| crystal | space group | case | functional | result |
|---|---|---|---|---|
| TaNb$_5$Mo$_6$ | Immm, orthorhombic | biaxially strained by +1.5% in the (100) plane | DFT (r2SCAN) | longest Ta bond length in the first coordination shell 2.831 angstrom; strain perpendicular to the (100) plane -1.627 % |
| Cr$_3$Hf$_2$Ta$_3$C$_8$ | P2/m, monoclinic | +1.5% uniaxial strain parallel to [001] | DFT-PBEsol | longest Ta bond length in the first coordination shell 2.215 angstrom; avg. transverse strain ε$_T$ -0.367 % |
| Na3TaF8 | C2/c | at 2 GPa | DFT (r2SCAN) | longest Ta bond length in the first coordination shell 2.048 angstrom; volumetric strain -3.455 % |
| Ta3Pd | Cmmm | - | DFT (r2SCAN) | longest Ta bond length in the first coordination shell 3.474 angstrom |
| TaNb$_2$VN$_4$ | Pmm2, orthorhombic | P = 3 GPa | DFT (r2SCAN) | longest Ta bond length in the first coordination shell 2.176 angstrom; volumetric strain -0.872 % |
| Y$_2$TaCo$_2$ | Immm, orthorhombic | biaxially strained by -1.5% in the (001) plane | DFT (r2SCAN) | longest Ta bond length in the first coordination shell 2.443 angstrom; strain perpendicular to the (001) plane 1.434 % |
| Ta$_2$Ni$_5$Pd$_5$ | Pmmm, orthorhombic | -3% uniaxial strain parallel to [010] | DFT (r2SCAN) | longest Ta bond length in the first coordination shell 2.690 angstrom; avg. transverse strain ε$_T$ 1.194 % |
| ScTaS4 | P2/m | +0.8% biaxial strain in the (100) plane | HSE06+D3 | longest Ta bond length in the first coordination shell 2.470 angstrom; strain perpendicular to the (100) plane -0.277 % |